With HSE06 hybrid DFT, we obtain for a Sb atom occupying a P lattice site (site 2 of 5) in BeP2 in C2/c, No. 15 (6.25% Sb doping) a cell length a of 10.14 Å, a b-axis length of 10.14 Å, a unit-cell parameter c of 7.973 Å, a ⟨d⟩ from the doped site to its 4 NNs of 2.407 Å and a ΔV_atom/V_atom of 3.604 %.
Calculations on AgPd2Ca3 in P4/mmm, No. 123 with r2SCAN meta-GGA yield a cell length a of 3.549 Å, a unit-cell parameter c of 10.81 Å, a ρ_calc of 5.379 g cm⁻³, an average nearest-neighbor distance ⟨dNN⟩ of 3.058 Å and a smallest interatomic separation of 3.026 Å.
Calculations on Al11RuY in P-1, No. 2 with r2SCAN meta-GGA yield a cell length a of 5.175 Å, a b-axis length of 6.821 Å and a unit-cell parameter c of 7.051 Å.
With r2SCAN+D3(BJ), we obtain for ZrHf3S7Te in P3m1, No. 156 a cell length a of 3.669 Å and a unit-cell parameter c of 24.07 Å.